DFT results

Within r2SCAN+U, Mn3FeCr8O16 (manganese iron chromium oxide) (Cm, #8) is found to have a band gap pressure coefficient of -0.2 meV/GPa, a theoretical hydrostatic deformation potential of the gap (dE_g/dlnV) of 0.04 eV, a logarithmic volume derivative of the magnetic moment of 0.23 and a bulk modulus of elasticity of 189 GPa.